First-principles data

Within PBEsol, a supported Pd_4 cluster on bare WC(0001), W-terminated (adsorbed without reacting with the surface) (remark: the same calculation in r2SCAN+rVV10 missed its lab check; a larger cell may hold a lower, longer shape) is found to have an energy of the heaped or upright form less the flat-lying form of 2.00 eV.